First-principles data

formula, space group, system, method, remark, Arrhenius activation energy at 300 °C of the net-transport (not tracer) diffusivity of Si (along c) [eV], log10 of the net-transport (not tracer) diffusivity of Si in cm²/s at 100 °C (along c), log10 of the net-transport (not tracer) diffusivity of Si in cm²/s at 300 °C (along c), log10 of the net-transport (not tracer) diffusivity of Si in cm²/s at 400 °C (along c), prefactor of the net-transport (not tracer) diffusivity of Si (along c) [cm²/s], activation volume of the net-transport (not tracer) diffusivity of Si (along c) [atomic volumes]
TaSi2, P6222, 0.2 at.% excess Si, r2SCAN + transition-state theory with r2SCAN vibrations, this method missed its lab check on diffusion in compounds; a lower path may exist, 3.68, -50.5, -33.2, -28.4, 0.1, -0.13